Calculated properties

formula & space group & functional & occupied Ni d-state mismatch relative to copper [eV] \\
\hline
NiB & No. 61 & r2SCAN meta-GGA & 0.61 \\